* weberite-type Ag₂MgFeF₇: r2SCAN+U computed band gap 2.0 eV
* AgAlTeS (I212121): r2SCAN+rVV10 mean Bader atomic volume of silver 22.7 Å^3, mean Bader atomic volume of aluminum 6.5 Å^3, mean Bader atomic volume of tellurium 41.6 Å^3, mean Bader atomic volume of sulfur 30.1 Å^3
* ScHf3Ni4 (Pm): DFT (r2SCAN) bulk modulus 145 GPa
* IrAuZn₂ (P4/mmm, #123): DFT (r2SCAN) ε2^inter(0.5 eV) 61, ε2^inter(0.75 eV) 36, ε2^inter(1 eV) 25, ε2^inter(1.25 eV) 18, ε2^inter(1.5 eV) 17, ε2^inter(2 eV) 18
* Nb₁₄WAl (P4/mmm, #123): DFT (r2SCAN) computed band gap 0.0 eV
* Cu3Ag3Zn2 (Pm): DFT (r2SCAN) average Bader charge of Cu 0.01 e, average Bader charge of Ag -0.21 e, average Bader charge of Zn 0.30 e
* InCrVF6 (P312): r2SCAN+U C11 77.6 GPa, C12 45.6 GPa, C13 26.3 GPa, C33 41.2 GPa, C44 10.5 GPa, C15 3.1 GPa
* Zr₂AuIn (P4/mmm, #123): DFT (r2SCAN) free-carrier plasma energy without interband screening 4.57 eV, lowest bare plasma energy over all polarisations 3.59 eV, lowest plasmon frequency 13.07 eV, negative of the ratio of the real to the imaginary part of the permittivity at 633 nm 0.06, solar absorptance of an opaque sample 43 %, T_vis of a 10 nm film 33 %
* YAuSi (P63/mmc): DFT (r2SCAN) electron occupation of the 4d subshell per yttrium atom 2.0, normalized first moment of the occupied Y 4d projected density of states about EF -2.82 eV, electron occupation of the 5d subshell per gold atom 9.5, normalized first moment of the occupied Au 5d projected density of states about EF -5.72 eV, electron occupation of the 3p subshell per silicon atom 3.4, normalized first moment of the occupied Si 3p projected density of states about EF -2.98 eV
* Na₄InSbO₆ (C2, #5): r2SCAN shifted to the HSE06 gap direct-transition absorption onset at α = 1 × 10⁴ cm⁻¹ 4.57 eV, computed absorption threshold measured from the band-gap energy 0.46 eV, direct-transition absorption onset at α = 10 × 10⁴ cm⁻¹ 5.00 eV, direct-transition absorption coefficient α(589 nm) 0.00 per μm, ideal PCE at 0.5 μm absorber thickness (direct transitions only) 0.0 %
* Ba₅VN₅ (C2/m, #12): r2SCAN+rVV10 ratio of bulk to shear moduli (K/G) 2.27, longitudinal elastic wave velocity (vl) 3.23 km/s, transverse elastic wave velocity vt 1.70 km/s, average speed of sound 1.90 km/s, Debye temperature (ΘD) 194 K, minimum lattice thermal conductivity 0.43 W m⁻¹ K⁻¹
* Ti6Mn5Ir (Immm): DFT (r2SCAN) Ti 3d projected DOS at the Fermi level (states/eV per Ti atom) 0.41, Mn 3d projected DOS at the Fermi level (states/eV per Mn atom) 0.80, Ir 5d projected DOS at the Fermi level (states/eV per Ir atom) 0.14